DFT results

Ti substituting for Al at the Σ5 (310)[001] symmetric tilt grain boundary in CsCl-type RhAl, substituting for Al 1.3 Å from the boundary plane, one solute atom per 0.84 nm²
functional: r²SCAN
remark: not checked against measurements
ΔE_seg from a substitutional site in bulk RhAl (negative = attractive): 0.07 eV